DFT results

1. Au7In3Sn2Bi3 [P3m1], -1% biaxial strain in the (0001) plane: PET-MAD-S 1.6 (machine-learned potential) volume per atom 25 A^3/atom
2. TaScBa2O6 [P4/mmm], -1.2% biaxial strain in the (001) plane: DFT (r2SCAN) volume per atom 14 A^3/atom